compound; space group; system; method; result
Mg2Hf2Pt3; R3m; -; r²SCAN; "cell length a 4.516 Å; length of lattice vector c 21.98 Å"
CaLaYAg; P4mm; (110) surface, 12.8 Å film; r2SCAN+D3(BJ)-ATM; E_surf 0.82 J/m^2